Calculated properties

Calculations on In4Se3 [Pnnm] with PBEsol yield a bulk modulus of 35 GPa. Calculations on Ni2Gd2Cl [P-6m2] with r²SCAN+rVV10 yield a bulk modulus of 61 GPa. With r²SCAN+rVV10, we obtain for ScInTe3 [Pnma] a bulk modulus of 22 GPa. With r2SCAN, we obtain for Ti3BiTe [P21/m] a bulk modulus of 61 GPa.